- AuPTeI [Pmc21]: PBE (remark: doubtful: the cell and its end members may not have kept one structure) mixing enthalpy with respect to Pmma AuTe2I and Pmma AuP2I 23.41 meV/atom